Computed values

Crystal & Functional & Interfacial energy [J/m2] \\
\hline
NiSi2 on GaP(110) & DFT-r2SCAN & 1.03 \\
Tm deposited on BeTe (001) & DFT-r2SCAN & -1.18 \\
V on BP(001) & DFT-r2SCAN & 0.571 \\
PdGe deposited on Ge (110) & DFT-r2SCAN & 0.921 \\
CoSi$_{2}$ deposited on InAlP$_{2}$ (110) & DFT-r2SCAN & 1.50 \\
Ir deposited on Ga$_{2}$AsSb (110) & DFT-r2SCAN & 0.785 \\
PtSi deposited on BeTe (110) & DFT-r2SCAN & 1.09 \\
NiGe on Ge(001) & DFT-r2SCAN & 1.13 \\
Cd on Si(110) & DFT-r2SCAN & 0.808 \\
Zn deposited on ZnSe (110) & DFT-r2SCAN & 0.816 \\
BaGe on Si(001) & DFT-r2SCAN & 0.295 \\
Na deposited on ZnTe (110) & DFT-r2SCAN & -2.95 \\
Li deposited on Si (110) & DFT-r2SCAN & -0.495 \\
Al on CdTe(001) & DFT-r2SCAN & 0.775 \\
NiSi deposited on AlGaSb$_{2}$ (001) & DFT-r2SCAN & 1.21 \\
K deposited on ZnTe (110) & DFT-r2SCAN & -2.11 \\
Cd on Cd2SeTe(110) & DFT-r2SCAN & 0.482 \\
PtSi deposited on AlGaSb$_{2}$ (001) & DFT-r2SCAN & 0.369 \\
Y$_{3}$Si$_{5}$ deposited on InAlAs$_{2}$ (001) & DFT-r2SCAN & 0.241 \\
TiAl deposited on GaSb (100) & DFT-r2SCAN & 0.702 \\
TiSi$_{2}$ deposited on AlAs (110) & DFT-r2SCAN & 1.44 \\
Mo on Ga2AsP(110) & DFT-r2SCAN & 1.17 \\
GdSi deposited on CdZnTe$_{2}$ (001) & DFT-r2SCAN & -0.431 \\
NbSi$_{2}$ deposited on InGaAs$_{2}$ (110) & DFT-r2SCAN & 1.50 \\
ZrSi$_{2}$ deposited on Ge (100) & DFT-r2SCAN & 0.723 \\
TiAl on InAlAs2(110) & DFT-r2SCAN & 0.281 \\
Ga deposited on BeTe (001) & DFT-r2SCAN & 0.582 \\
Pd$_{2}$Si deposited on GaP (110) & DFT-r2SCAN & 1.20 \\
Ba on AlP(001) & DFT-r2SCAN & -1.10 \\
W5Si3 on Ge(111) & DFT-r2SCAN & 1.38 \\
Ga deposited on InAlAs$_{2}$ (110) & DFT-r2SCAN & 0.516 \\
IrSi deposited on InAs (110) & DFT-r2SCAN & 1.22 \\